[HSE06] ZrTi2Pt3Si3 in P3m1: lowest q = 0 optical phonon frequency ν_opt (minus sign if imaginary) = 78.13 cm-1
[r²SCAN] KAlSi in P63/mmc: lowest q = 0 optical phonon frequency ν_opt (minus sign if imaginary) = 66.96 cm-1, lattice thermal conductivity at 300 K, averaged over x, y and z = 9.075 W m-1 K-1, κ_L perpendicular to c at 300 K = 12.23 W m-1 K-1, mean phonon thermal conductivity κ_ph at 300 K, excluding phonon-isotope scattering = 9.246 W m-1 K-1
[PET-OMAD-S (machine-learned potential)] Ag2HgSiSe2Te2 in Fmm2: lowest q = 0 optical phonon frequency ν_opt (minus sign if imaginary) = 15.81 cm-1
[HSE06] ordered Cd0.25Hg0.25Zn0.5Se in P3m1, P = 2 GPa: lowest q = 0 optical phonon frequency ν_opt (minus sign if imaginary) = 21.66 cm-1